CdCrPuO6 (P-31c, #163) / r2SCAN+U / NN Cr–O separation: 1.97 Å / NN Pu–O separation: 2.02 Å / NN Cd–O separation: 2.30 Å
Ca(OH)2-II / DFT-r2SCAN / O 2p electron count per atom (filled states): 5.2 / VBM-referenced center of mass of the occupied O 2p partial DOS: -1.84 eV / H 1s electron count per atom (filled states): 0.3 / VBM-referenced center of mass of the occupied H 1s partial DOS: -4.76 eV
RhIn5 (Pmma) / DFT-r2SCAN / average volume per atom: 23 Å^3/atom
Sc3Bi2Se (Fddd, #70) / DFT-r2SCAN / electric field gradient (EFG) V_zz at selenium nuclei: -1.90 ×10²¹ V/m² / electric field gradient asymmetry η at the selenium nucleus: 0.52
Ca2NiIrZn (Imm2, #44) / DFT-r2SCAN / absolute value of eQV_zz/h at the nickel nucleus: 13.8 MHz / highest ν_NQR(Ni): 6.93 MHz / electric field gradient (EFG) V_zz at zinc nuclei: 8.60 ×10²¹ V/m² / electric field gradient asymmetry η at the zinc nucleus: 0.66 / absolute value of eQV_zz/h at the zinc nucleus: 25.4 MHz / highest ν_NQR(Zn): 7.09 MHz
SrAl2SiO6 (C2/c) / DFT-r2SCAN / energy separation ΔE to the next valence band: 0.24 eV
Ba2In2Bi5 (P4/mmm, #123) / r2SCAN+rVV10 / Bader partial charge averaged over Ba sites: 1.25 e / Bader partial charge averaged over In sites: -0.17 e / Bader partial charge averaged over Bi sites: -0.43 e
PbFCl-type LaSF / DFT-r2SCAN / La 5d electron count per atom (filled states): 1.4 / VBM-referenced center of mass of the occupied La 5d partial DOS: -3.41 eV / La 4f electron count per atom (filled states): 0.2 / VBM-referenced center of mass of the occupied La 4f partial DOS: -2.09 eV / S 3p electron count per atom (filled states): 4.6 / VBM-referenced center of mass of the occupied S 3p partial DOS: -1.35 eV
Na5MoO5 (C2/m, #12) / r2SCAN+U shifted to the HSE06 gap / computed offset of the absorption onset above the band gap: 0.15 eV / threshold energy for direct absorption of 10 per micrometer: 3.89 eV / coefficient of direct absorption for 589 nm light: 1.1 per μm / maximum theoretical PV efficiency for a 0.5-micrometer-thick absorber (direct absorption only): 7.3 %
Sr3Pd2Cu (Pnma, #62) / DFT-r2SCAN / electric field gradient (EFG) V_zz at copper nuclei: 5.51 ×10²¹ V/m² / electric field gradient asymmetry η at the copper nucleus: 0.05 / absolute value of eQV_zz/h at the copper nucleus: 29.3 MHz / highest ν_NQR(Cu): 14.7 MHz
La2Rh3Ir3B4 (P2/m) / DFT-r2SCAN / absorption cross section per unit volume of a small sphere in water from 400 to 700 nm: 14 μm²/μm³ / absorption cross section per unit volume of a small sphere in water from 700 to 1350 nm: 4.6 μm²/μm³
Nb2Co2Pt (P4/mbm, #127) / DFT-r2SCAN / L*: 79 / a* value: 2 / color parameter b*: -2 / C* (CIELAB color): 3
La2AgAuSi2 (P-6m2) / DFT-r2SCAN / reflectance at 450 nm: 39 % / reflectance at 550 nm: 40 % / reflectance at 633 nm: 45 % / reflectance at 650 nm: 45 %
ScNi4Cu2 (I4/mmm, #139) / DFT-r2SCAN / shear modulus: 54.8 GPa / tensile modulus: 148 GPa / Poisson ratio: 0.35 / ρ: 7.92 g/cm^3 / bulk modulus: 170 GPa / universal anisotropic index: 0.65
CuZrTiO5 (P212121, #19) / DFT-r2SCAN / magnetic moment per atom: 0.0 Bohr magnetons per atom
Li2TlNpO6 (R3) / DFT-r2SCAN / energy distance from the lowest conduction band to the next: 0.15 eV / hole effective mass m_h*: 1.8 m_0 / valence-band density-of-states effective mass: 5.1 m_0 / valence band effective density of states N_v at 300 K: 2.9e+20 cm⁻³ / energy separation ΔE to the next valence band: 0.25 eV